{"formula": "P42/mnm SnO2 with [I_O] = 1.7×10²¹ cm⁻³ (3.12% of O sites)", "case": "periodic neutral dopants, r2SCAN lattice of the undoped material, dopant site symmetry m, SOC not included", "xc": "TASK on r2SCAN geometries", "remark": "not checked against measurements; the host is distorted throughout the cell; another form is close in energy, and other methods may prefer it", "theoretical mean energy of the I p level in the gap (above the valence band edge) [eV]": 0.49, "theoretical bottom of the I p level in the gap (above the valence band edge) [eV]": 0.36, "theoretical top of the I p level in the gap (above the valence band edge) [eV]": 0.60, "filling of the I p level in the gap [%]": 100, "share on I of the I p level in the gap [%]": 31}